Simulation summary

Compound; Symmetry; Functional; Modulus of rigidity (G) [GPa]; Elastic modulus [GPa]
SmMn2SiC; Cmcm; PBE; 85; 213